First-principles data

gas-phase dissociative ionization e⁻ + GaMe3(OH2) → GaMe3⁺ + H2O + 2 e⁻ by CCSD(T)//ωB97X-D3(BJ) (remark: not checked against measurements) -> thermochemical threshold E_th(0 K) 9.05 eV
Ca⁺ + H⁻ ion-pair channel in gas-phase electron–CaH collisions by CCSD(T)//ωB97X-D3(BJ) (remark: not checked against measurements) -> thermochemical threshold E_th(0 K) 7.04 eV
gas-phase dissociative electron attachment e⁻ + GaCl2(StBu) → GaCl(StBu) + Cl⁻ by B2GP-PLYP-D3(BJ)//ωB97X-D3(BJ) (remark: not checked against measurements) -> thermochemical threshold E_th(0 K) 0.68 eV
the gas-phase dissociative ionization e⁻ + Fe(CO)3(PH3) → Fe(CO)3⁺ + PH3 + 2 e⁻ by B2GP-PLYP-D3(BJ)//ωB97X-D3(BJ) (remark: not checked against measurements; a ground state's spin is unsure; spin-contaminated) -> thermochemical threshold E_th(0 K) 8.40 eV
gas-phase DEA pathway of TaCl3(NH2) with TaCl3⁻ as the ionic fragment and NH2 as the neutral fragment by ωB97M-V//ωB97X-D3(BJ) (remark: not checked against measurements; a ground state's spin is unsure) -> thermochemical threshold E_th(0 K) 2.74 eV
gas-phase dissociative electron attachment e⁻ + MeNH2 → CH3⁻ + NH2, parent molecule: methylamine by B2GP-PLYP-D3(BJ)//ωB97X-D3(BJ) (remark: not checked against measurements) -> thermochemical threshold E_th(0 K) 3.51 eV
the gas-phase dissociative ionization e⁻ + Pt(CO)2(OH2) → Pt(CO)2⁺ + H2O + 2 e⁻ by B2GP-PLYP-D3(BJ)//ωB97X-D3(BJ) (remark: not checked against measurements) -> thermochemical threshold E_th(0 K) 9.29 eV
electron-induced heterolytic dissociation GeH2(OH2) → GeH2⁻ + H2O⁺ in the gas phase by CCSD(T)//ωB97X-D3(BJ) (remark: not checked against measurements) -> thermochemical threshold E_th(0 K) 11.92 eV
dissociative attachment process e + Mo(CF3)Cl5 → Cl⁻ + Mo(CF3)Cl4 in the gas phase by B2GP-PLYP-D3(BJ)//ωB97X-D3(BJ) (remark: not checked against measurements) -> thermochemical threshold E_th(0 K) -1.77 eV
gas-phase dissociative ionization e⁻ + Ru(C6H6)(chd) → Ru(C6H6) + chd⁺ + 2 e⁻, chd: 1,3-cyclohexadiene by PBE0-D3(BJ)//ωB97X-D3(BJ) (remark: not checked against measurements; the double hybrid and the other functionals disagree) -> thermochemical threshold E_th(0 K) 11.31 eV
dissociative ionization of gaseous Ta(O)H2 into Ta(O)H + H⁺ + 2 e⁻ by electron impact by PBE0-D3(BJ)//ωB97X-D3(BJ) (remark: not checked against measurements; a ground state's spin is unsure) -> thermochemical threshold E_th(0 K) 16.78 eV
the gas-phase ion-pair formation e⁻ + Fe(CO)3(OH2) → Fe(CO)2(OH2)⁻ (as loosely held pieces) + CO⁺ + e⁻ by ωB97M-V//ωB97X-D3(BJ) (remark: not checked against measurements; a ground state's spin is unsure; spin-contaminated) -> thermochemical threshold E_th(0 K) 14.85 eV